Simulation summary

When Ca1 Cu1 Ga6 [P4/mmm] (5 GPa) is calculated with r²SCAN, the density of states N(E) averaged over approximately EF ± 0.2 eV is 0.212 states/eV per atom.
We ran HSE06@PBE on a sheet of AgSb2BiSe6 (remark: doubtful) and found that its EA is 4.6 eV.
We ran HSE06 on Cd4GeSiO8 [P2/m] (on the lattice of Cd4SnSiO8) (remark: doubtful) and found that its hole effective mass (harmonic mean over directions) is 4.718 m_e.
When As4 Ga3 In3 Sb2 [P3m1] is calculated with GGA-PBEsol, the ΔHf is -0.1 eV atom⁻¹.
We ran GGA-PBEsol on Ag1 H6 Mn1 Na1 [F-43m] (remark: without LO-TO splitting) and found that its maximum zone-center phonon frequency (no LO-TO splitting) is 1714 cm⁻¹.
We ran GGA-PBEsol on Ni5PbGe [P4/mmm] (on the lattice of Pt5PbGe) and found that its avg. NN distance rNN is 2.589 Å and its average Ni-site bond length (first coordination sphere) is 2.736 Å.
We ran r²SCAN on Mo1 Se3 [P6_322] and found that its theoretical density is 5.915 g/cm³, its avg. NN distance rNN is 2.480 Å, its lattice parameter a is 6.296 Å and its lattice parameter c is 5.444 Å.
We ran HSE12s+SOC on CoAu3Al4 [P-3m1] and found that its density of states N(E) averaged over approximately EF ± 0.2 eV is 0.362 states/eV per atom.
When Bi1 K1 O6 Zr2 [R3] is calculated with HSE12s, the calculated min. direct gap is 5.165 eV.
When ordered Zr0.5Ti0.5SeTe [P3m1] (1.5 GPa) is calculated with r2SCAN+rVV10, the volume is 26 Å3/atom.
We ran r2SCAN+D3(BJ) on ordered VS0.8Se1.2 [P3m1] (uniaxial [1-100] strain of -2.4%) and found that its calculated bandgap is 0.0 eV.
When NaFeP [P4/nmm] (at 1.5 GPa) is calculated with PBEsol+DMFT, the largest persistent d-electron local moment in the paramagnet is 0.232 Bohr magnetons, the largest instantaneous d-shell moment m_inst is 1.714 Bohr magnetons and the effective mass enhancement is 1.383.
We ran GGA-PBEsol on AgCu8 [P-31m] and found that its relative energy E_rel (reference: I4/mmm structure) is 7.64 meV per atom.
We ran PET-OMat-S (machine-learned potential) on Si5Ge4Sn [Imm2] and found that its B0 is 68 GPa.
We ran GAM on C6 Cl2 N2 S4 [P2_1/c] (4 GPa) and found that its average electron effective mass is 1.07 m_e.
We ran GGA-PBEsol on Hf1 Mn4 W1 [F-43m] (in the TiWMn4 lattice) and found that its calculated bandgap is 0.0 eV.
When CdCl3 [C2] is calculated with GGA-PBEsol, the mean Cl-site bond distance (CN = 2) is 2.407 Å.
When S1 Se1 Sn1 Zn1 [P6_3mc] is calculated with r2SCAN+rVV10, the ΔHf is -0.5 eV atom⁻¹.
We ran r2SCAN+D3(BJ) on W2MoS4Te2 [Cm] (+2% uniaxial strain along [010]) and found that its volume is 21 Å3/atom.
We ran EAM (force field) on Co2 Fe5 Pt1 [R3m] and found that its c44 is 70.77 GPa, its Hill-averaged Poisson ratio is 0.331, its polycrystalline longitudinal sound velocity is 5.551 km/s, its polycrystalline shear wave velocity is 2.793 km/s and its Debye temperature (elastic) is 413.3 K.
When Cr1 Ta11 [Cmmm] ((100)-plane biaxial strain: -0.8%) is calculated with GGA-PBEsol, the density of states N(E) averaged over approximately EF ± 0.4 eV is 1.242 states/eV per atom, the strain energy per atom is 2.116 meV per atom and the average of the two in-plane principal stresses (tension taken as positive) is -2.246 GPa.
We ran vdW-DF-cx on Ti3S5Te [P31m] and found that its density of states N(E) averaged over approximately EF ± 0.2 eV is 0.270 states/eV per atom.
When Bi2 O6 Ru1 Sc1 [P4/mmm] is calculated with MACE-MPA-0 (machine-learned potential), the B0 is 160 GPa.
We ran GGA-PBEsol on F3 K3 O3 Te1 [R3] (under biaxial strain of +3% in the (0001) plane, other dimensions fixed) and found that its average of the two in-plane principal stresses (tension taken as positive) is 2.405 GPa.
We ran HSE06 on Al2 Fe3 Ga1 [P4/mmm] and found that its largest single-site spin moment (m_max) is 2.417 Bohr magnetons.
We ran SOGGA on Pb1 Se4 Sn2 Zn1 [P4mm] and found that its ΔHf is -0.4 eV atom⁻¹.
When Pb7 Se4 Sn1 Te4 [Pm] ((010)-plane biaxial strain: -0.8%) is calculated with HSE06, the calculated bandgap is 0.6 eV.
We ran WC on As1 V1 [I4_1md] (remark: doubtful: it includes the strain energy of another functional's geometry) and found that its ΔHf is -0.5 eV atom⁻¹.
We ran r2SCAN+D3(BJ) on As1 F3 [Ama2] and found that its calculated bandgap is 5.8 eV.
When ordered Zr0.2Ti0.8S2 [P-3m1] is calculated with r2SCAN+D3(BJ), the ΔHf is -1.6 eV atom⁻¹.
We ran r²SCAN on As4 Ga7 N3 [R3m] (4 GPa) and found that its change in cell volume is -3.853 %.
We ran r²SCAN on Mn3N [P6322] (+1.6% biaxial strain in the (10-10) plane) and found that its lattice parameter c is 4.593 Å, its theoretical density is 6.282 g/cm³, its avg. NN distance rNN is 1.970 Å, its shortest N nearest-neighbour distance is 1.969 Å, its maximum first-shell bond length around nitrogen is 1.986 Å and its strain along the (10-10) plane normal is -0.821 %.